According to r²SCAN, Zr4Co (Ibam) has a formation energy of -0.06 eV per atom.

According to HSEsol, Hf2CoAu(010) (P21/m) (8.3 Å film) has a calculated band gap of 0.00 eV.

At the GGA-PBEsol level, an Al-on-Ag substitution in Zr5AgSn3 (P63/mcm) (1 in 4) shows a density of states within about 0.4 eV of the Fermi level of 0.713 states/eV per atom.

According to r²SCAN, a Zr-on-Ti substitution in TiTaCr4 (F-43m) (1 in 4) has a density of states within about 0.4 eV of the Fermi level of 0.667 states/eV per atom.

At the r²SCAN level, MgTl2SiTe4(100) (I-42m) (16.7 Å film) shows a calculated smallest direct gap of 1.185 eV.

At the LDA level, the (0001) surface plane of Te (tellurium) (P3121) (9.9 Å film) shows a surface energy of 0.57 J/m².

According to TM, the (110) surface of WRhPt (Imm2) (8.9 Å film) has a density of states within about 0.2 eV of the Fermi level of 0.912 states/eV per atom.

At the PET-OMat-S (machine-learned potential) level, Ba2ZnSn (P21/m) shows a bulk modulus of 19 GPa.

According to r²SCAN, a Rb-on-Cs substitution in Cs2TaBr2I4 (C2/m) (1 in 8) has a lattice constant a of 10.94 Å, a lattice constant b of 11.68 Å, a lattice constant c of 8.002 Å, a mean distance from the doped site to its 12 nearest neighbours of 4.022 Å and a change in volume per atom of -0.628 %.

According to HSE, Y5RhPd4(101) (P4/mmm) (6.8 Å film) has a density of states within about 0.2 eV of the Fermi level of 0.467 states/eV per atom.

According to GGA-PBEsol, a neutral missing Cr atom in TiCrAl6 (P4/mmm) (32-atom cell) has a density of states within about 0.4 eV of the Fermi level of 0.420 states/eV per atom, a spin polarisation near the Fermi level of 7.22 %, a net spin moment of the cell of 2.995 μB and a largest spin moment on one atom of 1.817 μB.

According to rSCAN, a Fe-on-Zn substitution in pyrite-type zinc peroxide (25% Fe) (remark: doubtful: the moment doesn't fit the electron count, so bands are partly filled on this k-mesh) has a net spin moment of the cell of 2.224 μB and a largest spin moment on one atom of 2.411 μB.

According to HSE12, CsCNSe(010) (Pnma) (12.7 Å film) has a calculated smallest direct gap of 5.036 eV.

At the GGA-PBEsol level, RuNi4Pd (P4/mmm) shows a density of states within about 0.4 eV of the Fermi level of 1.645 states/eV per atom, a spin polarisation near the Fermi level of -21.57 %, a shear modulus (Hill average) of 104.4 GPa, a Young's modulus (Hill average) of 273.5 GPa, an elastic constant C11 of 395.5 GPa and an elastic constant C12 of 140.3 GPa.

According to LDA, a neutral Te-on-Sb antisite (site 3 of 3) in a sheet of ScSbSe2Te (30-atom cell) (remark: doubtful) has a work function of 4.60 eV.

At the r²SCAN level, a (100) film of Pt8Al (about 8 Å thick ({110} on the underlying cubic axes), with Ni for the outermost Pt) shows a density of states within about 0.2 eV of the Fermi level of 0.680 states/eV per atom, a spin polarisation near the Fermi level of -23.98 % and a largest spin moment on one atom of 1.118 μB.

At the r²SCAN level, Cs2PbCl6 (P-3m1) shows a calculated smallest direct gap of 1.725 eV.

According to HSEsol, a (010) film of CoPt3Ni3 (about 7 Å thick (on the ordered crystal's own axes), with Pd for the outermost Pt) has a calculated band gap of 0.00 eV.

At the HSE12 level, Sr6ZnBi2(10-10) (P-62m) (15.3 Å film) shows a work function of 2.50 eV.

At the r²SCAN level, NbO (niobium monoxide) (Pm-3m) shows a density of states within about 0.4 eV of the Fermi level of 0.371 states/eV per atom.

According to r2SCAN+rVV10, PdNiAuIn2(11-20) (P3m1) (8.7 Å film) has a work function of 4.51 eV.

According to TASK, a Sn-on-Ga substitution in TlSe-type InGaSe2 (I4/mcm) (1 in 8) has a density of states within about 0.4 eV of the Fermi level of 0.054 states/eV per atom.

According to vdW-DF2, a Ge-on-Al substitution in Ca3Al3Si2NbO14 (P321) (1 in 6) has a net spin moment of the cell of 0.999 μB and a largest spin moment on one atom of 0.296 μB.

At the r²SCAN level, SbP3 (R3) shows a bulk modulus of 36 GPa.

At the GAM level, Hf3NbCN2(010) (Imm2) (6.8 Å film) shows a density of states within about 0.2 eV of the Fermi level of 0.416 states/eV per atom.

According to r²SCAN, U2Ni2Sn(100) (P4/mbm) (10.0 Å film) (remark: doubtful: the cell isn't fully relaxed) has a surface energy of 1.43 J/m².

At the GGA-PBEsol level, Cd5SeTe4(100) (I-4m2) (9.1 Å film) shows an electron affinity of 4.01 eV.

At the GGA-PBEsol level, As substituting for Ge in FeGe2 (I4/mcm) (1 in 16) shows a substitution energy of 0.16 eV.

According to r2SCAN+SOC, Sr2CaBN3(110) (P4/mmm) (10.4 Å film) has an ionization energy of 2.69 eV.

According to vdW-DF2, Au substituting for Zn (site 2 of 2) in Rh3Zn (R-3m) (1 in 9) (remark: doubtful: it includes the strain energy of another functional's geometry) has a substitution energy of 1.32 eV.

According to HSE, a neutral Ir self-interstitial in La2TiIr4Ge3 (P-4m2) (30-atom cell, from the pure elements) (remark: doubtful: it includes the strain energy of another functional's geometry) has a formation energy of 1.95 eV.

According to HSE, a neutral Ag-on-Sc antisite in ScHfAg4 (P4/mmm) (24-atom cell, from the pure elements) (remark: doubtful: it includes the strain energy of another functional's geometry) has a formation energy of 1.73 eV.